DFT-r2SCAN predicts that ZrGeO4 (I41/a) (+4.5% biaxial strain in the (001) plane, other dimensions held) has a lowest Γ-point phonon frequency excluding acoustic modes (imaginary reported as negative) of 147.4 cm-1, an average high-frequency dielectric constant of 4.729, a mean long-wavelength refractive index of 2.175 and a birefringence n∥ − n⊥ relative to the optic axis of -0.079.

DFT-r2SCAN gives PdS2F (C2221, orthorhombic) a lowest Γ-point phonon frequency excluding acoustic modes (imaginary reported as negative) of 107.6 cm-1.

MEAM (force field) predicts that CoPd3 (P4/mmm, tetragonal) (-2% (001) biaxial strain) has a lowest Γ-point phonon frequency excluding acoustic modes (imaginary reported as negative) of 98.47 cm-1.

DFT (LDA) gives cubic perovskite BaOsO3 (at 16 GPa) a lowest Γ-point phonon frequency excluding acoustic modes (imaginary reported as negative) of 146.4 cm-1.

DFT-HSE06 predicts that MgHgZnSe3 (P3m1) (-3% biaxial strain in the (11-20) plane, other dimensions held) has a lowest Γ-point phonon frequency excluding acoustic modes (imaginary reported as negative) of 25.65 cm-1.

DFT-r2SCAN gives Cs5F4Cl (C2/m, monoclinic) ([100], [010] shear strain component = +1.12%) a lowest Γ-point phonon frequency excluding acoustic modes (imaginary reported as negative) of 34.03 cm-1, an average high-frequency dielectric constant of 2.309 and a mean long-wavelength refractive index of 1.520.

PET-OMat-S (machine-learned potential) gives BaLu2O4 (Fd-3m, cubic) a lowest Γ-point phonon frequency excluding acoustic modes (imaginary reported as negative) of 73.11 cm-1.

Stillinger-Weber (force field) gives Zn7S3Te4 (Imm2, orthorhombic) ([001], [100] shear strain component = +1.5%) a lowest Γ-point phonon frequency excluding acoustic modes (imaginary reported as negative) of 44.33 cm-1.

DFT-r2SCAN gives AgCu2I4 (P-42m, tetragonal) (biaxially strained by +2.4% in the (001) plane, cell otherwise fixed) a lowest Γ-point phonon frequency excluding acoustic modes (imaginary reported as negative) of 43.06 cm-1.

DFT-PBEsol gives rutile MgF2 (P42/mnm) (+4.5% shear strain between [001] and [110]) a lowest Γ-point phonon frequency excluding acoustic modes (imaginary reported as negative) of 84.02 cm-1, a κl,avg (300 K) of 19.37 W/m-K, a basal-plane (⊥ c) lattice thermal conductivity at T = 300 K of 16.11 W/m-K, a κL along the c axis at 300 K of 25.89 W/m-K and a direction-averaged lattice contribution to the thermal conductivity at 300 K with every element isotopically pure of 19.63 W/m-K. When unstrained MgF2 (P42/mnm) is measured, the thermal conductivity is 15 W/(m K) (293 K) and the thermal conductivity is 21 W/(m K) (single crystal, in the basal plane). When unstrained MgF2 (rutile, P42/mnm) is measured, the thermal conductivity is 21 W/(m K) (single crystal, along c, 300 K).

DFT-HSE06 gives Ir2CoNi (I-4m2, tetragonal) (remark: doubtful: a missing or small moment may come from starting with too little spin, or none) a lowest Γ-point phonon frequency excluding acoustic modes (imaginary reported as negative) of 154.2 cm-1.

DFT-r2SCAN gives YAg (P63/mmc, hexagonal) a lowest Γ-point phonon frequency excluding acoustic modes (imaginary reported as negative) of 91.15 cm-1.

DFT-r2SCAN gives Al2BAs3 (P3m1, trigonal) (at 3 GPa) a lowest Γ-point phonon frequency excluding acoustic modes (imaginary reported as negative) of 67.15 cm-1, a κl,avg (300 K) of 42.08 W/m-K, a basal-plane (⊥ c) lattice thermal conductivity at T = 300 K of 44.30 W/m-K, a κL along the c axis at 300 K of 37.65 W/m-K and a direction-averaged lattice contribution to the thermal conductivity at 300 K with every element isotopically pure of 42.34 W/m-K.

DFT-PBEsol predicts that ordered In0.4Ga0.4Al0.2As (I-4m2, tetragonal) (-1.6% (001) biaxial strain) has a lowest Γ-point phonon frequency excluding acoustic modes (imaginary reported as negative) of 44.47 cm-1.

PET-OMat-S (machine-learned potential) predicts that TiCoNiAl (Pmmm, orthorhombic) has a lowest Γ-point phonon frequency excluding acoustic modes (imaginary reported as negative) of 136.7 cm-1.

PET-OMat-S+D3(BJ) (machine-learned potential) gives LiSr2AuO4 (P4/mmm) a lowest Γ-point phonon frequency excluding acoustic modes (imaginary reported as negative) of 102.7 cm-1, a κl,avg (300 K) of 5.708 W/m-K, a basal-plane (⊥ c) lattice thermal conductivity at T = 300 K of 5.705 W/m-K, a κL along the c axis at 300 K of 5.716 W/m-K and a direction-averaged lattice contribution to the thermal conductivity at 300 K with every element isotopically pure of 5.746 W/m-K.